Relaxed structures from a DFT study of the reaction B(C2H5)3(g) + NH2* → NH(B(C2H5)2)* + C2H6(g) (exchange with a surface group; the two bonds swap partners) at a surface Ga atom on otherwise H-covered GaN(0001)

They can include metastable forms and reference structures, such as a clean host or a free molecule. Learned potentials proposed many of the starting structures, and made any amorphous part.

A slab (B4C6F9Ga48H34N49), relaxed in r2SCAN+rVV10 with the first 45 atoms held:
150
Lattice="11.0051 0 0 -5.5026 9.5307 0 0 0 30" pbc="T T F"
F 3.091 1.156 6
F 8.459 2.099 6
F -0.544 3.099 6
F -2.412 4.332 6
F 2.956 5.276 6
F 4.958 6.276 6
F 3.091 7.509 6
F -2.546 8.453 6
F -0.544 9.453 6
B 3.668 0 6.457
B -1.834 3.177 6.457
B 3.668 6.354 6.457
H 9.171 0 6.987
H 0.917 1.588 6.987
H 6.42 1.588 6.987
H 3.668 3.177 6.987
H 0.917 4.765 6.987
H 6.42 4.765 6.987
H -1.834 6.354 6.987
H -4.585 7.942 6.987
H 0.917 7.942 6.987
N 3.668 0 7.997
N 9.171 0 7.997
N 0.917 1.588 7.997
N 6.42 1.588 7.997
N -1.834 3.177 7.997
N 3.668 3.177 7.997
N 0.917 4.765 7.997
N 6.42 4.765 7.997
N -1.834 6.354 7.997
N 3.668 6.354 7.997
N -4.585 7.942 7.997
N 0.917 7.942 7.997
Ga 1.834 0 8.635
Ga 7.337 0 8.635
Ga -0.917 1.588 8.635
Ga 4.586 1.588 8.635
Ga 1.834 3.177 8.635
Ga 7.337 3.177 8.635
Ga -0.917 4.765 8.635
Ga 4.585 4.765 8.635
Ga -3.668 6.354 8.635
Ga 1.834 6.354 8.635
Ga -0.917 7.942 8.635
Ga 4.585 7.942 8.635
N 4.585 1.594 10.581
N 10.09 1.581 10.58
N 1.836 3.179 10.567
N 7.33 3.177 10.579
N -0.913 4.77 10.578
N 4.587 4.762 10.578
N 1.832 6.354 10.577
N 7.333 6.356 10.566
N -0.912 7.941 10.579
N 4.586 7.945 10.576
N -3.673 9.528 10.581
N 1.836 9.529 10.567
Ga 3.668 0 11.223
Ga 0.92 1.59 11.221
Ga 6.419 1.584 11.222
Ga -1.834 3.176 11.214
Ga 3.67 3.182 11.231
Ga 0.921 4.769 11.228
Ga 6.416 4.768 11.228
Ga -1.837 6.356 11.217
Ga 3.67 6.354 11.229
Ga 0.922 7.939 11.23
Ga 6.411 7.941 11.232
Ga 3.669 9.523 11.233
N -1.842 6.359 13.149
N 3.668 0 13.191
N 0.925 1.596 13.157
N 6.42 1.578 13.158
N -1.834 3.176 13.175
N 3.667 3.186 13.172
N 0.925 4.767 13.164
N 6.418 4.774 13.164
N 3.672 6.353 13.182
N 0.929 7.94 13.165
N 6.405 7.938 13.169
N 3.666 9.518 13.171
Ga -0.903 1.562 13.785
Ga 4.598 1.614 13.798
Ga 1.833 3.182 13.842
Ga 7.309 3.175 13.784
Ga -0.906 4.793 13.783
Ga 4.594 4.766 13.833
Ga -3.668 6.361 13.84
Ga 1.834 6.354 13.837
Ga -0.896 7.915 13.796
Ga -3.702 9.527 13.797
Ga 1.835 9.526 13.85
Ga 4.581 7.941 13.857
N -0.896 1.575 15.739
N 7.319 3.161 15.738
N -0.923 4.792 15.738
N -3.664 6.369 15.745
N 1.806 0.001 15.759
N 4.591 1.609 15.776
N 1.834 3.184 15.763
N 4.61 4.752 15.784
N 1.824 6.35 15.775
N -0.902 7.922 15.754
N 4.579 7.946 15.813
N 1.833 9.53 15.762
Ga -1.832 3.176 16.018
Ga -1.839 9.521 16.025
Ga 3.667 6.338 16.332
Ga 3.654 3.2 16.44
Ga 9.15 0.014 16.509
Ga 0.922 1.607 16.491
Ga 6.442 1.564 16.503
Ga 0.9 4.76 16.486
Ga 6.466 4.784 16.482
Ga -1.863 6.36 16.509
Ga 6.425 7.921 16.523
Ga 0.932 7.954 16.513
H 9.171 0.163 18.048
H 0.916 1.587 18.047
H 0.832 4.723 18.033
H 6.582 4.769 18.017
H 6.391 1.614 18.055
H 2.867 5.652 18.064
H -1.813 6.359 18.055
H -4.549 7.95 18.074
H 0.898 7.952 18.061
H 4.709 5.923 18.249
N 3.556 3.107 18.397
H 2.636 2.706 18.586
H 4.217 2.385 18.686
C 3.73 5.81 18.751
H 3.509 7.969 19.127
H 5.902 3.586 19.518
B 3.767 4.32 19.538
C 3.433 7.012 19.642
H 1.592 4.656 20.109
H 2.427 6.935 20.053
C 5.184 3.973 20.251
H 1.824 2.167 20.375
H 6.156 5.921 20.358
H 4.133 7.034 20.475
C 2.506 4.25 20.562
H 5.016 3.135 20.942
C 5.872 5.098 21.022
C 2.185 2.867 21.138
H 2.728 4.922 21.4
H 6.786 4.756 21.513
H 3.059 2.408 21.607
H 5.225 5.512 21.799
H 1.401 2.914 21.896

A slab (B4C6F9Ga48H34N49), relaxed in r2SCAN+rVV10 with the first 45 atoms held:
150
Lattice="11.0051 0 0 -5.5026 9.5307 0 0 0 30" pbc="T T F"
F 3.091 1.156 6
F 8.459 2.099 6
F -0.544 3.099 6
F -2.412 4.332 6
F 2.956 5.276 6
F 4.958 6.276 6
F 3.091 7.509 6
F -2.546 8.453 6
F -0.544 9.453 6
B 3.668 0 6.457
B -1.834 3.177 6.457
B 3.668 6.354 6.457
H 9.171 0 6.987
H 0.917 1.588 6.987
H 6.42 1.588 6.987
H 3.668 3.177 6.987
H 0.917 4.765 6.987
H 6.42 4.765 6.987
H -1.834 6.354 6.987
H -4.585 7.942 6.987
H 0.917 7.942 6.987
N 3.668 0 7.997
N 9.171 0 7.997
N 0.917 1.588 7.997
N 6.42 1.588 7.997
N -1.834 3.177 7.997
N 3.668 3.177 7.997
N 0.917 4.765 7.997
N 6.42 4.765 7.997
N -1.834 6.354 7.997
N 3.668 6.354 7.997
N -4.585 7.942 7.997
N 0.917 7.942 7.997
Ga 1.834 0 8.635
Ga 7.337 0 8.635
Ga -0.917 1.588 8.635
Ga 4.586 1.588 8.635
Ga 1.834 3.177 8.635
Ga 7.337 3.177 8.635
Ga -0.917 4.765 8.635
Ga 4.585 4.765 8.635
Ga -3.668 6.354 8.635
Ga 1.834 6.354 8.635
Ga -0.917 7.942 8.635
Ga 4.585 7.942 8.635
N 4.585 1.594 10.581
N 10.09 1.581 10.58
N 1.836 3.179 10.567
N 7.33 3.177 10.579
N -0.913 4.77 10.578
N 4.587 4.762 10.578
N 1.832 6.354 10.577
N 7.333 6.356 10.566
N -0.912 7.941 10.579
N 4.586 7.945 10.576
N -3.673 9.528 10.581
N 1.836 9.529 10.567
Ga 3.668 0 11.223
Ga 0.92 1.59 11.221
Ga 6.419 1.584 11.222
Ga -1.834 3.176 11.214
Ga 3.67 3.182 11.231
Ga 0.921 4.769 11.228
Ga 6.416 4.768 11.227
Ga -1.837 6.356 11.217
Ga 3.669 6.355 11.229
Ga 0.922 7.939 11.23
Ga 6.411 7.941 11.232
Ga 3.669 9.523 11.233
N -1.842 6.358 13.149
N 3.667 0 13.191
N 0.925 1.597 13.157
N 6.42 1.578 13.158
N -1.834 3.176 13.175
N 3.666 3.186 13.172
N 0.925 4.767 13.165
N 6.418 4.774 13.163
N 3.671 6.353 13.182
N 0.928 7.94 13.165
N 6.405 7.938 13.17
N 3.666 9.518 13.171
Ga -0.902 1.562 13.786
Ga 4.598 1.614 13.798
Ga 1.833 3.182 13.843
Ga 7.309 3.175 13.784
Ga -0.906 4.793 13.784
Ga 4.594 4.767 13.832
Ga -3.669 6.361 13.84
Ga 1.834 6.354 13.837
Ga -0.896 7.915 13.796
Ga -3.703 9.527 13.798
Ga 4.581 7.941 13.857
Ga 1.835 9.526 13.85
N -0.895 1.576 15.74
N 7.319 3.161 15.737
N -0.923 4.792 15.738
N -3.665 6.368 15.746
N 1.805 0.001 15.76
N 4.592 1.609 15.775
N 1.835 3.184 15.764
N 4.61 4.753 15.781
N 1.823 6.35 15.776
N -0.903 7.921 15.753
N 4.578 7.945 15.813
N 1.833 9.529 15.762
Ga -1.832 3.176 16.019
Ga -1.839 9.521 16.025
Ga 3.666 6.337 16.332
Ga 3.656 3.201 16.44
Ga 9.151 0.014 16.508
Ga 0.923 1.608 16.494
Ga 6.443 1.563 16.503
Ga 0.899 4.76 16.486
Ga 6.464 4.783 16.482
Ga -1.864 6.359 16.51
Ga 6.424 7.92 16.523
Ga 0.931 7.954 16.512
H 9.174 0.166 18.047
H 0.92 1.591 18.05
H 0.83 4.726 18.033
H 6.573 4.761 18.018
H 6.392 1.612 18.054
H 2.854 5.64 18.068
H -1.82 6.357 18.056
H -4.55 7.948 18.074
H 0.892 7.953 18.061
H 4.692 5.932 18.247
N 3.568 3.119 18.397
H 2.646 2.723 18.59
H 4.229 2.4 18.69
C 3.714 5.814 18.753
H 3.424 7.972 19.09
H 5.884 3.536 19.526
B 3.775 4.333 19.552
C 3.403 7.024 19.627
H 1.584 4.573 20.121
H 2.414 6.916 20.07
H 6.216 5.93 20.172
C 5.204 4.001 20.252
H 4.13 7.093 20.435
C 2.504 4.161 20.558
H 2.309 3.08 20.655
C 5.965 5.156 20.904
H 5.032 3.222 21.01
H 6.906 4.822 21.349
H 5.383 5.632 21.696
C 2.665 4.701 21.983
H 2.816 5.781 22.005
H 3.525 4.246 22.48
H 1.786 4.485 22.595

A slab (B4C6F9Ga48H34N49), relaxed in r2SCAN+rVV10 with the first 45 atoms held:
150
Lattice="11.0051 0 0 -5.5026 9.5307 0 0 0 30" pbc="T T F"
F 3.091 1.156 6
F 8.459 2.099 6
F -0.544 3.099 6
F -2.412 4.332 6
F 2.956 5.276 6
F 4.958 6.276 6
F 3.091 7.509 6
F -2.546 8.453 6
F -0.544 9.453 6
B 3.668 0 6.457
B -1.834 3.177 6.457
B 3.668 6.354 6.457
H 9.171 0 6.987
H 0.917 1.588 6.987
H 6.42 1.588 6.987
H 3.668 3.177 6.987
H 0.917 4.765 6.987
H 6.42 4.765 6.987
H -1.834 6.354 6.987
H -4.585 7.942 6.987
H 0.917 7.942 6.987
N 3.668 0 7.997
N 9.171 0 7.997
N 0.917 1.588 7.997
N 6.42 1.588 7.997
N -1.834 3.177 7.997
N 3.668 3.177 7.997
N 0.917 4.765 7.997
N 6.42 4.765 7.997
N -1.834 6.354 7.997
N 3.668 6.354 7.997
N -4.585 7.942 7.997
N 0.917 7.942 7.997
Ga 1.834 0 8.635
Ga 7.337 0 8.635
Ga -0.917 1.588 8.635
Ga 4.586 1.588 8.635
Ga 1.834 3.177 8.635
Ga 7.337 3.177 8.635
Ga -0.917 4.765 8.635
Ga 4.585 4.765 8.635
Ga -3.668 6.354 8.635
Ga 1.834 6.354 8.635
Ga -0.917 7.942 8.635
Ga 4.585 7.942 8.635
N 1.831 0 10.578
N 7.334 -0.001 10.565
N -0.912 1.584 10.579
N 4.586 1.591 10.579
N 1.835 3.175 10.567
N 7.33 3.177 10.579
N -0.915 4.772 10.579
N 4.587 4.76 10.58
N -3.668 6.356 10.567
N 1.83 6.355 10.581
N -0.916 7.94 10.578
N 4.591 7.944 10.58
Ga 3.667 -0.001 11.229
Ga 0.922 1.585 11.23
Ga 6.417 1.586 11.226
Ga -1.834 3.178 11.215
Ga 3.669 3.174 11.229
Ga 0.919 4.763 11.222
Ga 6.42 4.77 11.223
Ga -1.835 6.359 11.23
Ga 3.669 6.354 11.223
Ga -4.581 7.946 11.233
Ga 0.912 7.943 11.228
Ga 3.666 9.528 11.218
N 3.659 9.525 13.149
N 3.667 -0.001 13.186
N 0.925 1.588 13.167
N 6.418 1.581 13.161
N -1.835 3.18 13.175
N 3.664 3.172 13.168
N 0.922 4.758 13.159
N 6.421 4.777 13.16
N -1.839 6.361 13.167
N 3.67 6.353 13.189
N -4.575 7.946 13.172
N 0.911 7.946 13.163
Ga 1.827 0.003 13.843
Ga 4.593 1.595 13.82
Ga 10.097 1.562 13.781
Ga 1.833 3.175 13.848
Ga 7.309 3.178 13.787
Ga 4.599 4.74 13.802
Ga -0.905 4.791 13.793
Ga 1.805 6.356 13.796
Ga -0.912 7.934 13.834
Ga 4.603 7.968 13.801
Ga 1.833 9.526 13.842
Ga -3.667 6.359 13.855
N 10.079 1.56 15.727
N 7.316 3.188 15.742
N 1.834 9.523 15.749
N 1.82 0.011 15.801
N 4.601 1.599 15.77
N 1.834 3.175 15.767
N 4.595 4.739 15.774
N -0.902 4.781 15.752
N -3.668 6.359 15.768
N 1.811 6.351 15.753
N -0.909 7.926 15.783
N 4.597 7.961 15.759
Ga 9.171 3.174 16.023
Ga 3.667 6.356 16.035
Ga -1.83 9.523 16.239
Ga 9.141 -0.001 16.51
Ga 0.892 1.613 16.501
Ga 6.453 1.572 16.489
Ga 3.649 3.148 16.463
Ga 0.923 4.751 16.5
Ga 6.443 4.788 16.507
Ga -1.852 6.348 16.517
Ga 6.426 7.926 16.526
Ga 0.931 7.96 16.515
H 4.28 0.643 18.028
H 6.487 1.616 18.031
H 0.731 1.707 18.03
H 9.182 0.009 18.055
H 6.409 4.738 18.058
H 0.917 4.792 18.052
H -1.829 6.294 18.065
H 0.968 7.914 18.062
H 6.39 7.926 18.075
N 3.598 3.332 18.403
H -2.281 8.694 18.407
H 2.781 3.933 18.529
H 4.394 3.934 18.62
C 3.79 0.018 18.811
H 1.919 0.943 19.326
H -0.842 9.111 19.304
C 2.947 0.932 19.692
H 5.714 1.955 19.87
B 3.502 2.437 19.927
H 2.958 5.351 20.162
H 1.446 3.283 20.25
C 5.009 2.498 20.513
H 5.381 3.535 20.522
H 2.886 0.457 20.678
C 2.419 3.307 20.766
C 2.788 4.761 21.072
H 2.007 5.284 21.629
H 2.235 2.79 21.716
H 3.708 4.822 21.659
C 5.121 1.938 21.933
H 4.814 0.89 21.973
H 6.14 1.991 22.322
H 4.477 2.484 22.627

A slab (B4C4F9Ga48H28N49), relaxed in r2SCAN+rVV10 with the first 45 atoms held:
142
Lattice="11.0051 0 0 -5.5026 9.5307 0 0 0 30" pbc="T T F"
F 3.091 1.156 6
F 8.459 2.099 6
F -0.544 3.099 6
F -2.412 4.332 6
F 2.956 5.276 6
F 4.958 6.276 6
F 3.091 7.509 6
F -2.546 8.453 6
F -0.544 9.453 6
B 3.668 0 6.457
B -1.834 3.177 6.457
B 3.668 6.354 6.457
H 9.171 0 6.987
H 0.917 1.588 6.987
H 6.42 1.588 6.987
H 3.668 3.177 6.987
H 0.917 4.765 6.987
H 6.42 4.765 6.987
H -1.834 6.354 6.987
H -4.585 7.942 6.987
H 0.917 7.942 6.987
N 3.668 0 7.997
N 9.171 0 7.997
N 0.917 1.588 7.997
N 6.42 1.588 7.997
N -1.834 3.177 7.997
N 3.668 3.177 7.997
N 0.917 4.765 7.997
N 6.42 4.765 7.997
N -1.834 6.354 7.997
N 3.668 6.354 7.997
N -4.585 7.942 7.997
N 0.917 7.942 7.997
Ga 1.834 0 8.635
Ga 7.337 0 8.635
Ga -0.917 1.588 8.635
Ga 4.586 1.588 8.635
Ga 1.834 3.177 8.635
Ga 7.337 3.177 8.635
Ga -0.917 4.765 8.635
Ga 4.585 4.765 8.635
Ga -3.668 6.354 8.635
Ga 1.834 6.354 8.635
Ga -0.917 7.942 8.635
Ga 4.585 7.942 8.635
N 1.831 0 10.581
N 7.336 -0.001 10.567
N -0.914 1.583 10.58
N 4.586 1.593 10.581
N 1.835 3.178 10.567
N 7.332 3.174 10.579
N -0.913 4.769 10.579
N 4.587 4.761 10.579
N -3.668 6.356 10.564
N 1.829 6.353 10.578
N -0.913 7.941 10.58
N 4.587 7.946 10.576
Ga 3.67 0.001 11.226
Ga 0.919 1.591 11.226
Ga 6.418 1.585 11.227
Ga -1.834 3.177 11.219
Ga 3.667 3.177 11.231
Ga 0.92 4.765 11.23
Ga 6.421 4.766 11.221
Ga -1.834 6.355 11.221
Ga 3.667 6.355 11.222
Ga 0.92 7.941 11.23
Ga 6.416 7.942 11.225
Ga 3.667 9.527 11.228
N 3.671 0.003 13.193
N 0.921 1.596 13.163
N 6.418 1.58 13.166
N -1.835 3.176 13.181
N 3.662 3.18 13.171
N 0.924 4.76 13.168
N 6.426 4.773 13.153
N -1.837 6.357 13.154
N 3.666 6.357 13.178
N 0.924 7.943 13.167
N 6.415 7.938 13.161
N 3.661 9.523 13.164
Ga 4.597 1.615 13.817
Ga 10.098 1.561 13.794
Ga 7.308 3.176 13.794
Ga -0.904 4.79 13.797
Ga 4.601 4.759 13.8
Ga -3.666 6.359 13.838
Ga 1.819 6.352 13.822
Ga -0.9 7.919 13.804
Ga 4.591 7.954 13.824
Ga -3.697 9.529 13.8
Ga 1.832 3.178 13.861
Ga 1.834 9.528 13.857
N 10.09 1.562 15.747
N 4.615 4.754 15.739
N -3.659 6.365 15.744
N 4.59 1.61 15.795
N 1.826 3.172 15.783
N 7.313 3.17 15.752
N -0.911 4.785 15.753
N 1.815 6.347 15.776
N -0.904 7.921 15.762
N 4.591 7.951 15.782
N -3.694 9.529 15.755
N 1.829 9.529 15.767
Ga 9.171 3.173 16.028
Ga -1.839 9.524 16.046
Ga 3.669 6.339 16.152
Ga 0.91 1.595 16.506
Ga 6.439 1.568 16.533
Ga 3.641 3.191 16.489
Ga 0.917 4.749 16.527
Ga 6.454 4.792 16.476
Ga -1.859 6.354 16.511
Ga -4.573 7.92 16.513
Ga 0.928 7.96 16.521
Ga 3.641 9.528 16.519
H 0.847 1.538 18.043
H 6.49 4.796 18.028
H 9.173 0.027 18.067
H 6.454 1.603 18.078
H 0.823 4.794 18.071
H -1.84 6.353 18.058
H -4.55 7.95 18.061
H 0.897 7.943 18.07
H 4.5 4.419 18.23
N 3.8 3.685 18.284
H 3.073 6.499 18.354
H 4.739 6.308 19.001
C 3.689 6.441 19.279
B 3.044 3.875 19.467
H 2.336 1.782 19.689
H 3.605 7.431 19.73
H 1.097 2.983 19.959
C 2.156 2.76 20.144
C 3.166 5.309 20.162
H 2.182 5.584 20.558
H 3.81 5.232 21.048
C 2.377 2.669 21.661
H 3.42 2.446 21.898
H 1.765 1.883 22.109
H 2.123 3.606 22.159
